Computed values

cubic Fr<sub>2</sub>TcBr<sub>6</sub> in Fm-3m, No. 225 by HSE06 → calculated least direct gap 2.80 eV